Computed values

At the DFT-r2SCAN level, Ca3AuGa2 in Cmmm, orthorhombic (remark: elastically unstable) shows an elastic constant C11 of 82.9 GPa, an elastic constant C12 of 19.2 GPa, an elastic constant C13 of 39.8 GPa, an elastic constant C22 of 83.3 GPa, an elastic constant C23 of 33.0 GPa and an elastic constant C33 of 66.8 GPa. According to r2SCAN+rVV10, K2TeS3 in P21/c, monoclinic has a convex hull distance ΔE_hull of 0.0 meV/atom, a crystal binding energy relative to isolated atoms of 3.15 eV per atom, a density ρ of 2.71 g cm⁻³ and a formation energy per atom including spin-orbit coupling of -0.880 eV per atom. At the DFT-r2SCAN level, Pt4AgZn8 in Pmm2, orthorhombic shows a calculated energy band gap of 0.00 eV. At the DFT-r2SCAN level, In7Sn5 in Pmm2 shows an In 5s contribution to N(EF) in states per eV per In atom of 0.14, an In 5p contribution to N(EF) in states per eV per In atom of 0.29, a Sn 5s contribution to N(EF) in states per eV per Sn atom of 0.088 and a Sn 5p contribution to N(EF) in states per eV per Sn atom of 0.42.